We ran r2SCAN+rVV10 on V_O near the interface of amorphous SiO2 deposited on monolayer MoS2 (interface 1, depth 5.1 Å into a-SiO2, 2 silicon neighbors) (remark: one site in one model; one charge is only metastable; the same calculation in HSE06 missed its lab check) and found that its transition level above valence band of monolayer MoS2 (+1/0) is -0.64 eV.
We ran HSE06 ΔSCF on r2SCAN geometries on the complex formed by S incorporated on the O sublattice and Y incorporated on the Hf sublattice in monoclinic HfO2 (charge -1, on the O site with 3 Hf at 2.04 to 2.14 Å, atom: Y with 6 O at 2.16 to 2.36 Å and 1 S at 2.67 Å, part of the defect) (remark: such values missed their lab check, which had only other elements) and found that its core-level Y 3d binding-energy shift (relative to Y on Hf's site at charge -1) is 0.09 eV.
When Ge2Pt3 (Cmcm) is calculated with r2SCAN (remark: not checked against measurements; the lattice has imaginary phonons at 295 K in one or more functionals), the product ρλ of resistivity and mean free path (constant mean free path, along a) is 9.17 ×10⁻¹⁶ Ω m², the product ρλ of resistivity and mean free path (constant mean free path, along b) is 16.6 ×10⁻¹⁶ Ω m², the product ρλ of resistivity and mean free path (constant mean free path, along c) is 16.4 ×10⁻¹⁶ Ω m² and the product ρλ of resistivity and mean free path (constant mean free path, averaged over directions) is 13.0 ×10⁻¹⁶ Ω m².
We ran ωB97X-D3(BJ) on the product adduct in the gas-phase ligand-exchange reaction of RhF6 with TiCl4 to give RhClF5 and TiCl3F (multiplicity = 4) and found that its Ti-F distance (bond that the reaction forms) is 1.73 Å and its Ti-F Mayer bond order (bond that the reaction forms) is 1.11.
When the reaction N-SiH3* + N2H4 → N-SiH2(NHNH2)* + H2 (co-reactant's ligand exchange; following N-H* + SiH3(NiPr2) → N-SiH3* + HNiPr2; the grafted Si is bonded to one NH of the surface) on (0001) surface of β-Si3N4 covered with NH2 (6.0 nm⁻²) and NH (6.0 nm⁻²) (in-plane supercell area of 1.50 nm²) is calculated with rev-vdW-DF2//r2SCAN+rVV10 (remark: r2SCAN+rVV10 missed its lab check on barriers; a higher saddle may lie on the way; the saddle covers only a later part of the step; the saddle covers only part of the step), the reverse barrier (from the adsorbed products) is 1.39 eV.
We ran r2SCAN on an O atom (bonded to 2 Ga and 1 Zn; 3.35 Å from the defect) at an O vacancy (charge 0; the missing O was bonded to 2 Ga and 1 Zn; nearest metals Ga at 1.5 Å, Ga at 1.6 Å, Zn at 2.4 Å, Zn at 3.1 Å and Ga at 3.2 Å) in a-Ga-Zn-O (cation ratio Ga:Zn = 2:1) (remark: such values missed their lab check; a learned potential made the glass; the sign means little, as η is near 1) and found that its quadrupole coupling C_Q of ¹⁷O is 5.42 MHz and its field-gradient asymmetry η is 0.90.
We ran HSE06 on carbon substituting for oxygen together with added hydrogen near the amorphous HfO2/amorphous In2O3 interface (6.4 Å from interface 1 on the amorphous In2O3 side) (remark: one site in one model) and found that its net spin moment (charge state +7) is 0.00 μB.
We ran HSE06 on r2SCAN+rVV10 geometries on monolayer CuAlP2S6 in the CuInP2S6 structure (relaxed from a polar start, dipole pointing up) (remark: not checked against measurements; another form is lower than the polar one) and found that its calculated band gap is 3.38 eV.
When C migration by the interstitial mechanism in HfSiO4 (I41/amd) (path: the lowest for long-range travel along one line, charge +4) is calculated with r2SCAN (remark: a rival form or path lies close; not checked against measurements), the migration barrier at a hydrostatic volume change of -1.5% is 2.141 eV, the migration barrier at a hydrostatic volume change of +1.5% is 2.105 eV, the migration barrier at -2% biaxial strain in the (001) plane is 2.148 eV, the migration barrier at +2% biaxial strain in the (001) plane is 2.098 eV, the migration barrier at -1% strain under uniaxial stress along [100] in the most favourable orientation is 2.059 eV and the migration barrier at +1% strain under uniaxial stress along [100] in the most favourable orientation is 2.040 eV.
We ran RPBE//rev-vdW-DF2 on MoO2Cl2 adsorbed on Si-terminated tetragonal MoSi2(112) precovered with 4.0 N(CH3)2 per nm² (1.24 nm² cell) (remark: the same calculation in rev-vdW-DF2 missed its lab check on clean surfaces; the surface itself rearranges; it may split as it lands) and found that its adsorption energy (negative if bound) is -0.11 eV.
We ran harmonic transition-state theory on optB88-vdW//rev-vdW-DF2 on *Mo(PF3)6 → *Mo(PF3)5 + *PF3 on the Si-terminated (110) facet of Mo5Si3 (remark: the same calculation in rev-vdW-DF2 missed its lab check on barriers) and found that its log10 of the forward rate constant in s⁻¹ (200 °C) is 0.4, its log10 of the forward rate constant in s⁻¹ (300 °C) is 2.7, its log10 of the forward rate constant in s⁻¹ (400 °C) is 4.3, its log10 of the backward rate constant in s⁻¹ (300 °C, per site at unit coverages) is -3.4 and its log10 of the reaction probability per collision from the gas (300 °C) is -9.4.
When Pb incorporated on the Mg sublattice in MgO (Fm-3m) (charge +1, spin 1/2, about Oh symmetry, nucleus: O with 5 Mg at 2.02 to 2.16 Å and 1 Pb at 2.24 Å, 2.24 Å from the atom with the most spin, mean of 6 alike) is calculated with r2SCAN on HSE06 geometries (remark: in a test radical the isotropic part was over 25% off the all-electron value), the isotropic ¹⁷O hyperfine coupling a is -77.9 MHz and the axial ¹⁷O hyperfine coupling b (A∥ = a + 2b) is -18.4 MHz.